[DFT-PBEsol] CoRu, (001) thin film, approximately 12 Å thick, with Mn on the outermost Ru sites: nearest-neighbor distance averaged over all atoms = 2.389 Å, height difference Δz between the highest and lowest atoms = 9.853 Å, distance from a substituent to the closest unsubstituted atom of the slab = 2.409 Å
[Stillinger-Weber (force field)] ordered HgSe₀.₄Te₀.₆ [R3m]: bulk elastic modulus = 46 GPa